Calculated properties

1. Ru2Al3 (I4/mmm), free-standing 2.86 nm thick (001) film, 20 atomic layers, both faces Al-terminated and cut 1.26 Å above the next Ru layer: PBEsol on rescaled r2SCAN geometries density of states at the Fermi level 0.231 states/(eV atom)
2. YAG (Y3Al5O12) (Ia-3d), interstitial Pd: DD-RSH-CAM nearest-neighbour distance d_NN of Pd (neighbour: O), charge +4 1.93 angstrom, nearest-neighbour distance d_NN of Pd (neighbour: O), charge +3 1.86 angstrom, nearest-neighbour distance d_NN of Pd (neighbour: O), charge +2 1.89 angstrom, nearest-neighbour distance d_NN of Pd (neighbour: O), charge +1 1.96 angstrom, nearest-neighbour distance d_NN of Pd (neighbour: O), charge 0 1.99 angstrom
3. AlSc (Pm3̄m), W diffusion by exchange with a vacancy, Al sublattice, paired with V_Al, rich limits at the elemental references or the onset of spontaneous vacancy formation, other compounds not considered: RPBE on r2SCAN geometries (remark: the same calculation in r2SCAN missed its lab check; the whole cell distorts, so it may depend on the cell's size; an upper bound; diffusion in real samples may be far faster) diffusion activation energy at the equilibrium vacancy concentration under Sc-rich conditions 3.13 eV, diffusion activation energy at the equilibrium vacancy concentration under Al-rich conditions 4.00 eV
4. unsupported 8-cation-layer Hf₀.₅Zr₀.₅O₂ (011) slab cleaved from the centrosymmetric orthorhombic Pbcn phase, Miller indices referred to a 4.9 × 5.7 × 5.2 Å cell, alternating Hf and Zr planes, 3 H₂O adsorbed per 38 Å² cell on each surface: r2SCAN+rVV10 (remark: not checked against measurements; sensitive to the arrangement of H) average bond distance in metal layer 1 counting from the face with the higher vacuum energy 2.085 angstrom, average bond distance in metal layer 2 counting from the face with the higher vacuum energy 2.088 angstrom, average bond distance in metal layer 3 counting from the face with the higher vacuum energy 2.090 angstrom, average bond distance in metal layer 4 counting from the face with the higher vacuum energy 2.089 angstrom, average bond distance in metal layer 5 counting from the face with the higher vacuum energy 2.089 angstrom, average bond distance in metal layer 6 counting from the face with the higher vacuum energy 2.090 angstrom
5. alpha-quartz silicon(IV) oxide, Al-As pair (Al_Si–As_Si), spin state with total moment 0 μB for defect charge 0 and 1 μB for defect charge -1: HISS (remark: one charge is never the lowest (negative U); such values missed their lab check) photoluminescence linewidth at 0 K for recombination of a valence-band hole with the defect in charge state -1 0.76 eV
6. amorphous silicon oxycarbide with 9% C and no H (modelled as Si42C10O64), reaction Si-O + CH3OH → Si-OCH3 + H-O of one molecule with one Si-O bond, at one 1.68 Å bond picked for a low product, with the attacked Si bonded to 3 O and 1 C, and the leaving O to 2 Si at an angle of 125° to the bond: rev-vdW-DF2 on r2SCAN+rVV10 geometries (remark: not checked against measurements; the glass is a bond-switching model) reactant complex energy with respect to the isolated molecule and the empty glass -0.58 eV
7. SnCl₃I + HI → SnCl₂I₂ + HCl (gas-phase protonolysis): ωB97X-D3(BJ) ΔS‡ (298 K, 1 bar, singlet path, vs. separated reactants) -140.7 J/(mol K), zero-point energy correction to the activation enthalpy from separated reactants (singlet pathway) -2.6 kJ mol⁻¹
8. amorphous Ga-Zn mixed oxide with a molar Ga-to-Zn ratio of 1:2, O atom (neighbours Ga at 1.85 Å (which has 4 O), Ga at 1.92 Å (4 O), Ga at 2.00 Å (4 O); 2.51 Å from the defect) at interstitial H (charge -1; as H on metal; nearest metals Zn at 1.7 Å, Ga at 1.8 Å, Ga at 2.7 Å, Zn at 2.8 Å and Zn at 3.0 Å): HSE06 ΔSCF on r2SCAN geometries (remark: not checked against measurements; a learned potential made the glass; usually not the lowest form at this charge; includes a lasting rearrangement of the glass; without the cell's charged background, about 0.2 eV higher per unit of positive charge) O 1s core-level binding energy shift relative to the O average in the defect-free film 0.62 eV
9. amorphous In-Ga-Zn oxide (In:Ga:Zn = 5:1:6), O atom (neighbours Ga at 1.92 Å (which has 5 O), Zn at 1.96 Å (4 O), In at 2.09 Å (4 O); 2.94 Å from the defect) at an O vacancy with one H 3.5 Å away (charge 0; as H on metal; the missing O was bonded to 3 In; the metals nearest to the vacant site are In at 2.0 Å, In at 2.3 Å, In at 2.5 Å, In at 2.8 Å and Zn at 3.4 Å): r²SCAN (remark: not checked against measurements; a learned potential made the glass; it may ionize in a larger cell; this form is never the stable one in HSE06) ¹⁷O isotropic hyperfine coupling constant -30.9 MHz, ¹⁷O hyperfine coupling A_xx (smallest-magnitude principal value) -21.7 MHz, ¹⁷O hyperfine principal value (intermediate in magnitude) -22.2 MHz, principal value of A(¹⁷O) with the largest magnitude -48.8 MHz
10. (1̄11) facet of monoclinic HfO₂ hydroxylated to 2.3 terminal and 2.3 bridging OH sites per nm², band of the torsion of OH bonded to Hf (mixed with the motion of the slab's own bonds; one mode per cell) at the reacting site before the step O-H* + SiH3(NSi2H6) → O-SiH3* + disilazane, 1.3 nm² supercell: rev-vdW-DF2 (remark: not checked against measurements; less sure, as it couples to atoms that were held) I_IR per cell (E ⊥ surface) 17 km/mol
11. gaseous InEt, name: ethylindium: G0W0@ωB97X-D3(BJ)//ωB97X-D3(BJ) (remark: not checked against measurements) electron binding energy of occupied level 2, numbered downward from the highest with degenerate levels taken together 11.4 eV, electron binding energy of occupied level 3, numbered downward from the highest with degenerate levels taken together 12.2 eV, electron binding energy of occupied level 4, numbered downward from the highest with degenerate levels taken together 12.5 eV, electron binding energy of occupied level 5, numbered downward from the highest with degenerate levels taken together 14.4 eV, electron binding energy of occupied level 6, numbered downward from the highest with degenerate levels taken together 14.8 eV, electron binding energy of occupied level 7, numbered downward from the highest with degenerate levels taken together 19.5 eV
12. chlorine-passivated Si(100)-2×1 surface with a single Cl on every dimer atom, Al atom (in CH4Al; bonded to H and C, and to 2 Cl of the surface) of reacted AlHMe2 (split into CH4AlCl (with Cl from the slab, on Cl) and CH3 (on Si)), coverage = 0.85/nm2: r2SCAN ΔSCF on r2SCAN+rVV10 geometries (remark: not checked against measurements; other products may be lower) core-level Al 2p3/2 binding-energy shift (relative to Al bonded to H and 2 C in gaseous AlHMe2) -0.94 eV, initial-state part of the Al 2p3/2 shift (relative to Al bonded to H and 2 C in gaseous AlHMe2) 0.75 eV, final-state (screening) part of the Al 2p3/2 shift (relative to Al bonded to H and 2 C in gaseous AlHMe2) -1.69 eV